Simulation summary

- NbAl3 (I4/mmm), D022 structure, in uniaxial strain normal to (001), lateral lattice held: RPBE (remark: not checked against measurements; in r2SCAN an instability sets in before the peak) ideal strength under uniaxial strain (first maximum of the true stress) 27.8 GPa, engineering tensile strain at peak stress 24 %